DFT results

According to DFT-r2SCAN, monoclinic B4CoLi2MnO12V2 [P2] has a formation energy of -2.39 eV atom⁻¹. At the DFT-r2SCAN level, orthorhombic BaGeSn [Pnma] shows a D_calc of 5.38 g/cm^3, an energy relative to the most stable decomposition products of 41 meV atom⁻¹ and an atomization energy per atom of 3.67 eV atom⁻¹. According to DFT-r2SCAN, orthorhombic AlO3Sc [Cmc21] has a D_calc of 3.34 g/cm^3 and an atomization energy per atom of 6.69 eV atom⁻¹. In the lab, AlO3Sc (perovskite, Pnma) shows a density of 4.28 g/cm³. At the DFT-r2SCAN level, rhombohedral CaN4Ti3 [R-3m] shows a photon-energy span of the optically clear window above the lowest-lying plasmon mode of 0.00 eV, a width of the hyperbolic energy window of 0.14 eV, a chroma C* of 13, a CIELAB L* of 47, a CIELAB a* of 6 and a yellowness (b*) of -12.